Computed values

BaBiO2Cl in Cmcm, (100) surface, 11.6 Å film | r²SCAN+D3(BJ) | surface energy γ 1.04 J/m^2
O'3-NaNiO2 in C2/m, (100) surface, 10.0 Å film | HSE03 | maximum site-projected spin moment 0.919 Bohr magnetons
Sb2SeTe2 in P1, #1, neutral vacancy on the tellurium sublattice (site 1 of 4), 30-atom cell, from the pure elements | PBE+D3 (remark: doubtful: it includes the strain energy of another functional's geometry) | formation energy 1.48 eV
ordered Hf0.6Zr0.4C in C2/m, #12, substitutional scandium on the hafnium site (site 2 of 2), 1 in 9 | LDA | electronic DOS in a window of about ±0.4 eV centered on the Fermi energy 0.172 states/eV per atom